| Compound | Symmetry | Case | Method | Result |
|---|---|---|---|---|
| RaGaO6I | No. 149 | - | HSE06+BSE | binding energy of the lowest direct exciton 1.344 eV; refractive index at 589 nm with excitons 1.868 |
| ZrTiGe | No. 189 | - | TM | density of states within about 0.2 eV of the Fermi level 0.607 states/eV per atom |
| TiPdGe | F-43m | +1.5% biaxial strain in the (110) plane, other dimensions held | PBEsol | energy relative to the unstrained cell 7.793 meV/atom; mean in-plane stress, positive in tension 4.763 GPa |
| SnCd4Se5 | No. 82 | - | r2SCAN | volume 30.5 Å³/atom |
| Hg3As2I2 | No. 12 | external pressure of 3 GPa | MACE-MPA-0+D3(BJ) (machine-learned potential) | lowest optical phonon at the zone centre (negative if imaginary) 30.15 cm⁻¹ |
| Cu3Au-type VIr3 | - | - | PBEsol+DMFT | largest lasting moment of a d shell in the paramagnet 0.147 μB; largest instantaneous moment of a d shell 1.818 μB; mass enhancement of the quasiparticles 1.092 |
| Ca3Sn2Cu2As4 | No. 164 | - | PBEsol | density of states within about 0.4 eV of the Fermi level 0.158 states/eV per atom; shear modulus (Hill average) 30.50 GPa; Young's modulus (Hill average) 76.34 GPa; elastic constant C11 121.2 GPa; elastic constant C12 41.20 GPa; elastic constant C13 23.23 GPa |
| KB2TaO6 | No. 148 | - | r2SCAN | energy of formation -2.77 eV/atom |